Calculated properties

AuCs₅AsP (R3̄m), R-3m order with 100% unlike pairs; SevenNet-0 (machine-learned potential); Voigt–Reuss–Hill shear modulus 4.31 GPa; E_Hill 11.86 GPa; highest zone-center phonon frequency of the computed cell 322.5 cm⁻¹; relative energy vs. R3m ordering 7.002 meV per atom; VRH Poisson's ratio 0.377; longitudinal wave speed c_L in a polycrystal 2.127 km s⁻¹
InGaFe₆ (P4/mmm); SevenNet-0 (machine-learned potential); Voigt–Reuss–Hill shear modulus 56.56 GPa; E_Hill 153.2 GPa; C11 218.9 GPa; C12 149.9 GPa; C13 154.9 GPa; C33 222.1 GPa
NpP (P-6m2); SevenNet-0 (machine-learned potential); Voigt–Reuss–Hill shear modulus 33.81 GPa; E_Hill 88.85 GPa; energy relative to the rock-salt phase 195.6 meV per atom; VRH Poisson's ratio 0.314; longitudinal wave speed c_L in a polycrystal 3.553 km s⁻¹; polycrystalline transverse sound velocity 1.850 km s⁻¹
Li3AgH4Se4 (P2); PET-OMAD-S (machine-learned potential) (remark: doubtful: it relaxed to a cell whose proportions differ from the given one's by over 8%); Voigt–Reuss–Hill shear modulus 6.02 GPa; E_Hill 16.32 GPa; VRH Poisson's ratio 0.356; longitudinal wave speed c_L in a polycrystal 2.767 km s⁻¹; polycrystalline transverse sound velocity 1.309 km s⁻¹; θ_D from elastic constants 168.3 K
Fe5Cd (Cmmm); MACE-MPA-0 (machine-learned potential); Voigt–Reuss–Hill shear modulus 55.01 GPa; E_Hill 146.7 GPa; VRH Poisson's ratio 0.334; longitudinal wave speed c_L in a polycrystal 5.194 km s⁻¹; polycrystalline transverse sound velocity 2.594 km s⁻¹; θ_D from elastic constants 366.1 K
MgSc2SiN4 (I-42m); SevenNet-0 (machine-learned potential); Voigt–Reuss–Hill shear modulus 57.98 GPa; E_Hill 154.6 GPa; C11 210.4 GPa; C12 117.6 GPa; C13 134.6 GPa; C33 196.7 GPa
TlYbSe2 (P63/mmc); PET-OMat-S (machine-learned potential); Voigt–Reuss–Hill shear modulus 21.96 GPa; E_Hill 55.61 GPa; C11 70.23 GPa; C12 23.62 GPa; C13 24.57 GPa; C33 71.21 GPa
Bi₄CaSrBa₂Na₄ (C2/m); SevenNet-0 (machine-learned potential); Voigt–Reuss–Hill shear modulus 9.68 GPa; E_Hill 25.31 GPa; VRH Poisson's ratio 0.307; longitudinal wave speed c_L in a polycrystal 2.547 km s⁻¹; polycrystalline transverse sound velocity 1.344 km s⁻¹; θ_D from elastic constants 137.6 K